Au substituted at the Ta position in non-crystalline TaB2, average over sites by PBEsol on r2SCAN geometries (remark: not checked against measurements; a learned potential made the glass; some hops differ from the host atom's; only 2 sites gave a value; sites were chosen for an easy hop of the host's atom) => E_bind to an adjacent Ta vacancy (> 0 for attraction) 0.38 eV
gallium zinc oxide (amorphous, 1 Ga per 5 Zn), O atom (bonded to 2 Ga and 1 Zn; 2.43 Å from the defect) at interstitial H (charge -1; as a hydroxyl; nearest metals Ga at 2.4 Å, Zn at 2.4 Å, Zn at 2.8 Å, Zn at 3.0 Å and Zn at 3.1 Å) by r²SCAN (remark: such values missed their lab check; a learned potential made the glass; metals trap two of the electrons, and in HSE06 such forms are almost never as stable as charge +1; includes a lasting rearrangement of the glass) => ¹⁷O quadrupole coupling C_Q (eQV_zz/h) 5.18 MHz, electric field gradient asymmetry parameter 0.46
zinc-blende (F-43m) Cd0.75Hg0.25Te random alloy by r²SCAN => mean Bader charge on cadmium atoms 0.61 e, mean Bader charge on mercury atoms 0.20 e, mean Bader charge on tellurium atoms -0.51 e
the gas-phase ion-pair formation e⁻ + PCl2(hmds) → PCl(hmds)⁺ + Cl⁻ + e⁻, hmds: bis(trimethylsilyl)amido by B2GP-PLYP-D3(BJ)//ωB97X-D3(BJ) (remark: not checked against measurements) => thermodynamic threshold (T = 0 K) 6.18 eV
(2×1)-reconstructed Ge(100) surface with one Ge–OH and one Ge–H per dimer, all Ge–OH on the same side of the row, O atom (in O2; bonded to O, and to Ge of the surface; one of 2 alike) of reacted O2 (inserted into a surface Ge-Ge bond), adsorbed at an areal density of 0.78/nm² by HSE06 ΔSCF on r2SCAN+rVV10 geometries (remark: other products may be lower; less sure, as electrons probably drifted into a level that the hole pulls down) => BE(O 1s) relative to E_vac of the surface prior to adsorption (single-line experimental calibration) 536.14 eV
gallium zinc oxide (amorphous, 5 Ga per 1 Zn), Ga atom (neighbours O at 1.92, 1.96, 1.99 and 2.06 Å; H at 1.60 Å; nearest metal Ga at 2.87 Å; 1.6 Å from the defect) at interstitial H (charge -1; as H on metal; nearest metals Ga at 1.6 Å, Zn at 2.0 Å, Ga at 3.1 Å, Zn at 3.1 Å and Zn at 3.2 Å) by r2SCAN ΔSCF (remark: not checked against measurements; a learned potential made the glass; usually not the lowest form at this charge; includes a lasting rearrangement of the glass; without the cell's charged background, about 0.2 eV higher per unit of positive charge) => Ga 2p core-level shift (CLS) from the mean Ga binding energy in the pristine film -0.31 eV
amorphous indium gallium zinc oxide with an atomic ratio of In:Ga:Zn = 1:1:2, O atom (of those within 4 Å) whose 1s level changes most at an O vacancy (charge +2) by LAK with a full core hole on r2SCAN geometries (remark: such values missed their lab check; a learned potential made the glass; some sites aren't minima in HSE06; most sites include a lasting rearrangement of the glass) => chemical shift of the O K-edge NEXAFS onset from the same atom's defect-free value, mean across the 3 sites with 2 In and 2 Zn in the first coordination shell -0.01 eV, site-matched ΔE0 of the O K edge onset relative to the pristine host, averaged over 3 sites bonded to 1 In, 1 Ga and 1 Zn -0.55 eV, site-matched ΔE0 of the O K edge onset relative to the pristine host, averaged over 5 sites bonded to 1 In, 1 Ga and 2 Zn -0.27 eV, defect-induced shift of the O K-edge XANES centroid for the same atom (mean of 35 sites) -0.04 eV, minimum signed shift among 35 sites of the O K-edge NEXAFS centroid from that of the same atom in the defect-free cell -0.66 eV, shift of the intensity-weighted mean energy of the oxygen K-edge absorption from the same atom's defect-free value, maximum over 35 sites 0.60 eV
diamond cubic silicon (space group #227), F–Pt complex (F_i–Pt_Si), spin state with total moment 0 μB for defect charge +1 and 1 μB for defect charge 0, metastable form of the defect at charge +1 by HISS => mass-weighted lattice relaxation ΔQ between the +1 and 0 charge states 1.60 amu^½ Å, ΔR_max between charge states +1 and 0 0.10 Å
niobium diboride (NbB2) (space group #191), Os interstitial defect (Os_i) by RPBE on r2SCAN geometries (remark: not checked against measurements; it pushes an atom of B off its site) => heat of solution of Os from bulk osmium 7.20 eV
BI2CH3 + HI → BI3 + CH4 (gas-phase protonolysis) by ωB97X-D3(BJ) => H-C bond length in the second product (bond formed by the reaction) 1.10 Å, Mayer bond order (MBO) of the newly formed H–C bond in the second product 1.00
first-order saddle point on the gas-phase protolysis pathway from SiCl(CH3)3 + HBr to SiBrCl(CH3)2 + CH4, on the singlet potential energy surface by ωB97X-D3(BJ) => magnitude of ν_imag 322 cm-1, internuclear distance R(Si–H) of the additional bond between the two reactant fragments 1.83 Å, Mayer bond order of the extra silicon–hydrogen bond connecting the two reactant fragments 0.17, net charge of the first reactant fragment from Hirshfeld population analysis 0.29 e
w-aluminum nitride, substitutional Ir on the Al site (Ir_Al), net magnetization 1 μB (q = +1), 2 μB (q = 0) by HISS (remark: such values missed their lab check) => Eem^vert (e⁻ capture, initial q = +1) 3.19 eV, E_abs for electron photoemission to the conduction band from q = 0 (vertical) 4.76 eV, Eem^vert (h⁺ capture, initial q = 0) 1.85 eV, vertical photoionization energy for hole emission from charge state +1 3.43 eV
initially bare Ru(0001), then modified (added O: 5.3 per nm²), recoil ejection of O from the surface, kick along the outward normal to the O atom, which has 3 O-Ru bonds to the surface and is outermost, 0.76 nm² cell at 0 K by r²SCAN => mean oxygen-ruthenium bond length to the surface before the kick 2.01 Å, q_Bader of the kicked O (before the kick) -0.80 e, average QTAIM charge of the Ru atoms directly bonded to it before the impulse 0.37 e
reaction 5 Ni(CH2CHCH2)Cp(g) + 13 Al(C2H5)3(g) → Ni5Al3(s) + 5 Al(C2H5)2Cp(g) + 5 Al(CH2CHCH2)(C2H5)2(g) + 19 C2H4(g) + 19/2 H2(g) by optB88-vdW//rev-vdW-DF2 (remark: this method missed its lab check, putting depositions too far uphill) => reaction energy from total electronic energies 7.60 eV, ΔG at 200 °C with each gas at 1 bar -7.13 eV, ΔG at 300 °C with each gas at 1 bar -9.71 eV, ΔG at 400 °C with each gas at 1 bar -12.25 eV
HfO2 on In2O3 (both amorphous), O atom (bonded to 2 Hf at 2.06 to 2.13 Å and 1 La at 2.24 Å; bonded to the added La; 2.8 Å into the amorphous HfO2 from the interface) at an O vacancy with 2 La in place of 2 Hf beside it (charge 0; 1.6 Å into the amorphous HfO2 from the interface) in a stack by HSE06 (remark: one small model of the interface; includes a wider rearrangement of the stack) => IAO-derived net atomic charge q(O) in the ground state -0.70 e
molybdenum (Mo) (space group #229), cleavage through a sheet of Cu on Mo sites in the (100) plane, copper sheet concentration 2.52/nm², equivalent to 1 in every 4 primitive planar cells, neutral supercell, split at an interlayer distance of 1.58 Å by RPBE on rescaled r2SCAN geometries (remark: not checked against measurements; may be of another magnetic state) => change in work of separation per Cu solute atom vs. the undoped crystal, without surface relaxation -2.05 eV, ideal cleavage strength (rigid separation, estimated at the opening where the r2SCAN stress peaks) 33.6 GPa, relative change in peak traction compared with the pure crystal, estimated at the r2SCAN peak opening -9.5 %
wurtzite Zn0.67Mg0.33O doped with Ga (4.17% of cation sites), charge-compensated by cation vacancies (2.08% of cation sites), zero pressure, one Zn29Mg16Ga2O48 SQS, single-domain state by r2SCAN+rVV10 (remark: not checked against measurements) => piezoelectric stress coefficient e33 1.52 C/m2, piezoelectric stress coefficient e31 -0.67 C/m2, piezoelectric stress coefficient e15 -0.46 C/m2, effective e31 of a clamped film -1.54 C/m2
trinickel silicide (Ni3Si) (space group #221), Ni vacancy hopping, self-diffusion, chemical potentials bounded by the elemental phases or spontaneous vacancy formation, competing compounds not considered by optB86b-vdW on r2SCAN geometries (remark: the same calculation in r2SCAN missed its lab check; an upper bound; diffusion in real samples may be far faster) => activation energy of diffusion with equilibrium vacancies, Ni-rich 2.58 eV, activation energy of diffusion with equilibrium vacancies, Si-rich 1.98 eV
indium zinc oxide (amorphous, 1 In per 3 Zn), O atom (bonded to 2 In and 2 Zn; to 1 In and 2 Zn without the defect; 3.90 Å from the defect) at an O vacancy holding two H (charge +2; as one H on metal and a hydroxyl; the missing O was bonded to 1 In and 3 Zn; nearest metals In at 1.9 Å, Zn at 2.2 Å, Zn at 2.2 Å, Zn at 2.3 Å and In at 3.3 Å) by LAK on r2SCAN geometries (remark: such values missed their lab check; a learned potential made the glass) => ¹⁷O quadrupole coupling C_Q (eQV_zz/h) -1.81 MHz
oxygen vacancy near the HfO2/Ge(001) interface, lower Ge(001)/a-HfO2 interface (interface 2), 3.5 Å into the a-HfO2, site bonded to 3 Hf by HSE06 (remark: one site in one model; the defect moves or rebonds away from this site; a lower structure may be missing; this method missed its lab check) => +2/0 CTL with respect to the VBM of Ge 0.51 eV, (+2/0) charge transition level below the CBM of Ge 0.15 eV, ε(+2/0) − E_VBM, a-HfO2 2.27 eV, trap depth below the conduction band of amorphous HfO2, +2/0 transition 3.28 eV
added molybdenum atom in densified amorphous SiO2, net charge 0, mean of the cells by HSE06 on r2SCAN geometries (remark: not checked against measurements; the glass is a bond-switching model) => migration energy barrier to a distance of 10 Å, referenced to the lowest site 2.50 eV
corundum (alumina), La–C complex (La_Al–C_Al), charge +2, C1 symmetry, local vibrational mode: the 2nd highest of 3 by r²SCAN => fraction of the mode's kinetic energy localized on the defect's C atom 0.75, fractional contribution to the kinetic energy of the mode from one oxygen atom located 1.30 Å from the defect carbon 0.12, KE(O)/KE(mode) for O at 1.29 Å from defect C (higher ratio of 2 such atoms) 0.08, fraction of the mode's kinetic energy on an O atom 1.29 Å from the defect's C (smaller fraction of 2 such atoms) 0.03, tilt of the defect C atom's oscillation direction away from the c-axis 88 degrees
α-cristobalite SiO2(101) surface with 4.9 single silanol groups/nm², reaction O-SiHMe2* + H2O → O-SiMe2(OH)* + H2 (co-reactant's ligand exchange; following O-H* + SiH2Me2 → O-SiHMe2* + H2; the grafted Si is bonded to one O of the surface), computational cell spanning 1.63 nm^2 by transition-state theory on rev-vdW-DF2//r2SCAN+rVV10 (remark: r2SCAN+rVV10 missed its lab check on barriers) => log10 of the rate constant (s⁻¹) for reaction from the adsorbed state at 300 °C -1.6, log10 of the rate constant (s⁻¹) for reaction from the adsorbed state at 400 °C 0.0
pristine GaN (10-10) facet, surface Ga atom (bonded to 3 N, and to Cl of the adsorbate; 0.1 Å below the adsorbate-free surface's top heavy atom) beside intact adsorbed SiMe3Cl, adsorbed at an areal density of 1.01/nm² by r2SCAN ΔSCF on r2SCAN+rVV10 geometries (remark: its lab check passed, but had no case like this; at best metastable, as a reacted form is lower) => XPS chemical shift of Ga 2p3/2 from the substrate component 0.58 eV, Ga 2p3/2 CLS in the initial-state approximation, relative to the substrate peak 0.53 eV, final-state term of ΔEB(Ga 2p3/2) relative to the substrate peak 0.05 eV
gas-phase ligand exchange TiCpCl3 + AlH3 → TiHCl3 + AlH2Cp by PBE0-D3(BJ)//ωB97X-D3(BJ) (remark: not checked against measurements) => molar reaction enthalpy ΔrH at T = 298 K 109.3 kJ mol⁻¹
Ta (space group Im-3m), P trapped at a vacancy, P next to 14 Ta by r²SCAN => shortest P-Ta interatomic distance 2.83 Å, P offset from the closest perfect-lattice Ta position (a vacancy) 0.00 Å
one Mo atom adsorbed on two Ag monolayers grown pseudomorphically on Pt(111) by PBEsol (remark: the same calculation in r2SCAN+rVV10 missed its lab check on metal adatoms; the added element's arrangement is assumed) => Ead, free-atom reference (negative for exothermic adsorption) -2.326 eV
amorphous In-Ga oxide (In:Ga = 3:1), In atom (neighbours O at 2.09, 2.09, 2.18, 2.26, 2.28 and 2.32 Å; nearest metal Ga at 3.03 Å; 2.67 Å from the defect) at an O vacancy (charge +2; the missing O was bonded to 2 In and 2 Ga; nearest metals Ga at 2.0 Å, Ga at 2.1 Å, In at 2.6 Å, In at 2.7 Å and In at 3.6 Å) by LAK ΔSCF on r2SCAN geometries (remark: not checked against measurements; a learned potential made the glass; without the cell's charged background, about 0.2 eV higher per unit of positive charge) => In 3d core-level shift (CLS) from the mean In binding energy in the pristine film 0.17 eV
adsorbate-free MgO(100), ordered monolayer of the carboxylic acid C13H26O2 (R-COOH → RCOO* + H*, R = dodecyl, H* on a surface anion) by r2SCAN+rVV10 on rev-vdW-DF2 geometries (remark: this kind of calculation missed its lab check) => packing density with the lowest energy per molecule among 3.25, 3.79 and 4.55 4.55 molecules/nm²
Si vacancy with added 2 H near the interface of HfO2/SiO2 on Si0.75Ge0.25(001) strained to Si, 3.1 Å inside Si0.75Ge0.25 from interface 1, the top Si0.75Ge0.25 (001) surface capped by SiO2 by HSE06 (remark: one site in one model; the defect moves or rebonds away from this site; not checked against measurements) => reaction energy ΔE of passivation by atom exchange with H2 molecules, for a Fermi level in the middle of the Si0.75Ge0.25 band gap (ΔE < 0 if exothermic) -1.66 eV
cadmium selenide (CdSe) (space group #216), (100) facet, 18.4 Å slab with stepped termination, surface cell a = 6.13 Å, b = 6.13 Å, outermost Cd site by r²SCAN (remark: may depend on the slab's thickness) => QTAIM atomic charge 0.65 e, shortest Cd-Se interatomic distance 2.45 Å
the reaction Al(CH3)2Cl* → Al(CH3)2* + Cl* on Al/Co-terminated CoAl(110) precovered with 14.3 Al per nm², 0.91 nm² cell by rev-vdW-DF2 (remark: this method missed its lab check on clean surfaces' barriers; it may split as it lands; further bonds break past the saddle) => intrinsic activation energy of the surface step, from the adsorbed reactant 0.22 eV